Calculated properties

Lu3Zr2Bi3 (P63/mcm); r²SCAN+rVV10; net magnetization: 0.0 Bohr magnetons per atom
Mg8AlSi7As16 (P-4); r²SCAN; cell volume per atom: 24 Å³ per atom